Computed values

PET-OMAD-S (machine-learned potential) predicts that RuIr (P4/mmm) has an atomic volume of 13.7 Å3/atom. LDA predicts that ordered Si0.5Ge0.25Sn0.25 (#25) (+0.75% biaxial strain in the (001) plane) has an atomic volume of 23.6 Å3/atom.